Computed values

Al (110)/Rb2Se (110), fit 3 | r²SCAN+rVV10 (remark: this method failed a lab check: work of separation) | work of separation: 0.748 J/m²
R-3m CuCrO2(1-102) on I-4 ZnAl2Te4(001), fit 3 | r²SCAN+rVV10 | work of separation: 0.889 J/m² | shortest distance across: 1.76 Å | interface dipole: -1.26 eV
BaB2Se6 (001)/DyNiSb (110) | r²SCAN+rVV10 | work of separation: 1.18 J/m² | shortest distance across: 2.39 Å | interface dipole: 0.878 eV
Li (110)/V5Si3 (101) | r²SCAN+rVV10 | work of separation: 2.22 J/m² | shortest distance across: 2.43 Å | contact potential: -0.937 eV
P4/n SrBr2(001) on F-43m ZnTe(100) | r²SCAN+rVV10 | work of separation: 0.344 J/m² | shortest distance across: 2.40 Å | interface dipole: -0.431 eV
CaZnF4 (001)/Bi2Te2S (0001) | r²SCAN+rVV10 | work of separation: 0.248 J/m² | shortest distance across: 3.22 Å | interface dipole: 0.225 eV
CdP2 (100)/Ge (110) | r²SCAN+rVV10 | work of separation: 1.12 J/m² | shortest distance across: 2.42 Å | interface dipole: -0.738 eV
BaMg2P2 (0001)/Mg2Ge (111) | r²SCAN+rVV10 | work of separation: 1.67 J/m² | shortest distance across: 2.60 Å | interface dipole: 0.133 eV
ZrSiS (001)/ZnSnP2 (100) | r²SCAN+rVV10 (remark: this method failed a lab check: work of separation) | work of separation: 0.230 J/m²
P-4m2 AlGaAs2(100) [zincblende (110)] on P4/nmm SnO(001) | r²SCAN+rVV10 | work of separation: 0.515 J/m² | shortest distance across: 2.77 Å | interface dipole: 0.809 eV
LaS (100)/Ho2O3 (110) | r²SCAN+rVV10 (remark: this method failed a lab check: work of separation) | work of separation: 0.977 J/m²
HfPdSn (110)/CdSnAs2 (110) | r²SCAN+rVV10 | work of separation: 2.17 J/m² | shortest distance across: 2.53 Å | interface dipole: 0.151 eV